Simulation summary

Within DFT (LDA), rutile TiO2 with 1 Zr for Ti in 8 formula units ((101) film clamped to the lattice of IrO2, space group P-1, the ideal rutile cell's axes, single domain at 0 K and fixed strain) (remark: the same calculation in r2SCAN+rVV10 missed its lab check; a very soft mode makes the permittivity uncertain normal to the film; for one orientation of the dopants; its symmetry isn't settled; undoped rutile TiO2 comes out much too soft) is found to have a lower bound on the mean static permittivity of 210, a lower bound on the static permittivity normal to the film of 320, a lower bound on the static permittivity along a of 280, a static permittivity along b of 170 and a static permittivity along c of 257.